First-principles data

cubic Laves phase Zn2Mg
functional: DFT (PBEsol)
N(E) within ~0.4 eV of E_F: 0.262 states/eV per atom

HCaOCl in P6_3mc
functional: DFT (r2SCAN)
E_f: -2.35 eV/atom